DFT results

According to r²SCAN+rVV10, TaMnNi6 (space group P4/mmm) has a magnetization M of 0.60 Bohr magnetons per atom. At the HSE06 level, the (11-20) face of CoF6Os (space group R-3) (5.2 Å film) shows a magnetization M of 0.88 Bohr magnetons per atom. At the r2SCAN level, the (010) face of La2O6ScTi (space group P21/c) (8.5 Å film) shows a magnetization M of 0.10 Bohr magnetons per atom. According to LDA, MnSe4Sn (space group P2/m) has a magnetization M of 0.47 Bohr magnetons per atom. According to LDA, a slab model of the (110) surface of GaMnNi3 (about 8 Å thick (on the ordered crystal's own axes)) has a magnetization M of 0.73 Bohr magnetons per atom. According to r2SCAN, the (100) face of CuO6RuSr2 (space group I4/m) (10.5 Å film) has a magnetization M of 0.19 Bohr magnetons per atom. At the LDA level, Cl6Cs2MnTl (space group Fm-3m) shows a magnetization M of 0.40 Bohr magnetons per atom. At the r2SCAN level, the (100) face of CsK2O4Os (space group I-4m2) (6.4 Å film) shows a magnetization M of 0.12 Bohr magnetons per atom. According to SOGGA, the (100) face of MnB (manganese monoboride) (space group Cmcm) (4.4 Å film) has a magnetization M of 1.14 Bohr magnetons per atom. At the r2SCAN level, the (110) face of CoCuNi2 (space group P4/mmm) (5.2 Å film) shows a magnetization M of 0.84 Bohr magnetons per atom. At the PBEsol level, the (10-10) face of GdPdTl (space group P-62m) (6.7 Å film) shows a magnetization M of 2.39 Bohr magnetons per atom. According to PBEsol, the (10-11) face of Ti2V2W3 (space group R-3m) (11.2 Å film) has a magnetization M of 0.15 Bohr magnetons per atom. According to r2SCAN, Al4Co6Ir4NiPt (space group Fmmm) has a magnetization M of 0.82 Bohr magnetons per atom. At the HISS level, the (110) face of AlCoCu3 (space group I4mm) (7.5 Å film) (remark: doubtful: the result may owe much to the strain of another method's geometry) shows a magnetization M of 0.43 Bohr magnetons per atom. According to PBEsol, Co3CuNi3 (space group P63/m) has a magnetization M of 0.98 Bohr magnetons per atom. According to r2SCAN, a slab model of the (0001) surface of Ni3Ta (about 13 Å thick, with Co for the outermost Ni) has a magnetization M of 0.19 Bohr magnetons per atom. According to BEEF-vdW, a slab model of the (110) surface of NbTaTi3 (about 10 Å thick (on the ordered crystal's own axes), with V for the outermost Nb) has a magnetization M of 0.08 Bohr magnetons per atom. At the HSE06 level, the (001) face of AlSe8V4 (space group F-43m) (5.0 Å film) shows a magnetization M of 0.54 Bohr magnetons per atom. At the PBEsol level, the (0001) face of Au3Mn (space group P63/mmc) (4.7 Å film) (remark: not the ground state) shows a magnetization M of 1.13 Bohr magnetons per atom. According to BEEF-vdW, the (010) face of CuF4Pb (space group C2/m) (11.5 Å film) has a magnetization M of 0.17 Bohr magnetons per atom. At the rVV10+SOC level, a nanosheet of NpSe3 (space group P21/m) (2 layers) shows a magnetization M of 0.69 Bohr magnetons per atom. According to HSE06, IrFe3Ru5 (space group Imm2) has a magnetization M of 0.82 Bohr magnetons per atom. At the PBEsol level, FeZn2 (space group I41/amd) shows a magnetization M of 0.71 Bohr magnetons per atom. According to r2SCAN, the (100) face of Ba2CuO6U (space group I4/m) (11.4 Å film) has a magnetization M of 0.10 Bohr magnetons per atom. According to r2SCAN, the (11-20) face of Co2IrNi (space group P-6m2) (7.8 Å film) has a magnetization M of 1.32 Bohr magnetons per atom. At the HSE06 level, ClH2O2Tb (space group P21/m) (remark: not the ground state) shows a magnetization M of 1.00 Bohr magnetons per atom. According to r2SCAN, the (11-20) surface of Cr2AlC (space group R3m) (4.2 Å film) has a magnetization M of 0.51 Bohr magnetons per atom. According to LDA, a slab model of the (110) surface of CoPt5 (about 8 Å thick ({100} on the underlying cubic axes), with Ni for the outermost Co) has a magnetization M of 0.33 Bohr magnetons per atom. According to HSE12, a nanosheet of I6Mg2V (space group C2/m) (1 layer) has a magnetization M of 0.33 Bohr magnetons per atom. According to PBEsol, Ba3Ga3Mn3PdPt2 (space group Cm) has a magnetization M of 0.80 Bohr magnetons per atom. According to r²SCAN+rVV10, Ga2O7V2 (space group C2/m) has a magnetization M of 0.18 Bohr magnetons per atom. At the AM05 level, CrIn2O6Sc (space group R3) shows a magnetization M of 0.30 Bohr magnetons per atom.